First-principles data

- MgZnO2, Pmc2₁ phase, with 12.5% of Mg replaced by W (2.6 × 10^21 cm^-3), long-range-ordered alloy, regularly spaced neutral dopants, constrained to the pristine r2SCAN cell, no SO coupling: HSE06 on r2SCAN geometries (remark: not checked against measurements; the host is distorted throughout the cell) computed mean energy of the lowest majority-channel dopant-induced gap band relative to the valence-band maximum 2.22 eV, computed lower edge of the lowest majority-spin in-gap impurity band relative to the VBM 1.85 eV, computed top of the lowest majority-spin impurity band in the gap above the valence band edge 2.32 eV, occupancy f of the lowest majority-spin impurity band (IB) in the gap 100 %, W site-projected fraction of the lowest majority-channel impurity band in the gap 28 %, tungsten-neighbour weight of the lowest majority-spin impurity band in the gap 18 %